Simulation summary

PBEsol ΔSCF on r2SCAN+rVV10 geometries run on uncovered (110) face of tungsten, surface W atom (bonded to 10 W, and to N of the adsorbate; 0.1 Å above the adsorbate-free surface's top heavy atom) beside intact adsorbed SiMe3(NMe2), surface coverage 0.88 nm⁻² (remark: its lab check passed, but had no case like this) finished: tungsten 4f7/2 electron binding energy below the Fermi level after calibration against a single experimental peak = 31.30 eV, XPS chemical shift of W 4f7/2 from the substrate component = -0.09 eV